Computed values

Nb8Al (space group Fmmm)
functional: DFT-HSE06
calculated bandgap energy: 0.0 eV

ordered W0.25Mo0.75 (space group Immm)
functional: DFT-HSE06
near-Fermi-level density of states (DOS, window half-width ≈ 0.4 eV): 0.432 states/eV per atom
maximum phonon frequency at Γ (simulation cell): 283.1 cm-1

SrCaTi2SnO8 (space group Cm)
functional: DFT-HSE06
enthalpy of formation: -2.9 eV atom⁻¹

AgAl7 (space group Pmmm)
functional: DFT-PBEsol
minimum optical phonon frequency ω_min at the Γ point (imaginary modes negative): 69.41 cm-1
λ_ep: 0.508
electronic MFP λ_e (T = 300 K): 13.31 nm